First-principles data

Crystal; Symmetry; System; Method; Remark; Result
TiSi2; Fddd; interstitial W; r2SCAN; "not checked against measurements; it pushes an atom of Ti off its site"; solution energy of W relative to bulk W 3.10 eV
amorphous In-Zn oxide (In:Zn = 2:1); -; "O atom (neighbours Zn at 1.92 Å (which has 4 O), In at 2.04 Å (5 O), In at 2.09 Å (5 O); 3.88 Å from the defect) at an O vacancy holding one H (charge +1; as H on metal; the missing O was bonded to 3 In and 1 Zn; nearest metals Zn at 2.2 Å, In at 2.2 Å, In at 2.3 Å, In at 2.3 Å and Zn at 3.4 Å)"; LAK on r2SCAN geometries; "such values missed their lab check; a learned potential made the glass"; "C_Q(¹⁷O) 4.92 MHz; quadrupolar asymmetry 0.60"
loss of one Cl atom from adsorbed BH2Cl to the Mo(111) surface, leaving BH2* and Cl*; -; -; optB88-vdW//rev-vdW-DF2; not checked against measurements; reaction energy for separately adsorbed reactants and products -1.05 eV
hydrogenated amorphous SiCN with 39 atomic percent hydrogen (simulated as Si36N22C28H54); -; reaction Si-H + HF → Si-F + H2 of one molecule with one Si-H bond, at one 1.47 Å bond picked as typical, with the attacked Si bonded to 1 H and 3 N, and the leaving H to 1 Si; PBE0-D3(BJ) on r2SCAN+rVV10 geometries; "barely checked against measurements; the glass is a bond-switching model; probably about 0.2 eV too low, to judge by coupled cluster on molecules"; "barrier height ΔE‡ relative to the infinitely separated molecule and glass 1.31 eV; reaction barrier measured from the molecule's most stable state beside the bond 1.69 eV"
dissociation of gaseous Cr(OH)2⁻ into Cr(OH) and OH⁻; -; -; ωB97M-V//ωB97X-D3(BJ); not checked against measurements; ΔE_diss(0 K) 3.23 eV
CuAl2 (copper dialuminide); I4/mcm; freestanding [110]-oriented nanowire, 0.62 nm in diameter,, 18 atoms per repeat, as Al12Cu6; PBEsol on rescaled r2SCAN geometries; "not checked against measurements; run without spin, though it may be magnetic"; "E − E_bulk per atom at 0 K 0.968 eV/atom; (E − E_bulk)/A at 0 K (A the nominal surface area) 1.67 J m-2"
gaseous SiF3O; -; name: trifluorosiloxy radical; ωB97X-D3(BJ); -; "Si partial atomic charge (Hirshfeld) 0.67 e; O partial atomic charge (Hirshfeld) -0.15 e; Hirshfeld (stockholder) charge of each F atom -0.17 e; Hirshfeld ρ_s(Si) 0.07; Hirshfeld ρ_s(O) 0.90; Hirshfeld atomic spin population of each F 0.00"
extra Co atom in porous organosilicate glass (SiCOH) with two methyl groups to three Si; -; charge 0, mean over cells' lowest sites; r2SCAN; the glass is a bond-switching model; "net Bader charge of Co 0.85 e; total magnetic moment 2.3 μB"
layered hexagonal (held flat) AlN with Y on 25% of the cation sites, with the dopants filling whole columns along c; -; stress-free, Al36Y12N48 cell; HSE06 on r2SCAN+rVV10 geometries; this method missed its lab check; calculated bandgap energy (counting any defect levels) 2.46 eV
wurtzite-type Al0.75Sc0.25N with lanthanum substituted on 16.7% of the cation sites; -; stress-free, one quasi-random Al28Sc12La8N48 cell; HSE06; -; "clamped static relative permittivity perpendicular to the c axis 12.22; static dielectric constant along c at fixed strain 15.68"
gaseous MgCp(NCO)⁻; -; doublet, anion of: (cyclopentadienyl)(isocyanato)magnesium; ωB97X-D3(BJ); -; "Mg partial atomic charge (Hirshfeld) 0.17 e; Hirshfeld charge on the Cp ligand -0.54 e; Hirshfeld charge on the isocyanato ligand -0.62 e; Hirshfeld ρ_s(Mg) 0.78; Hirshfeld α − β electron population of the cyclopentadienyl ligand 0.15; Hirshfeld spin population on the isocyanato ligand 0.07"
gas-phase dissociative ionization e⁻ + SiMe3(OH) → SiMe2(OH)⁺ + CH3 + 2 e⁻; -; -; r2SCAN-D4//ωB97X-D3(BJ); not checked against measurements; thermochemical threshold at 0 K 9.92 eV